Computed values

Crystal  Space group  Functional  Electron effective mass [m0]
CaOF  C2/m  DFT-LDA  1.30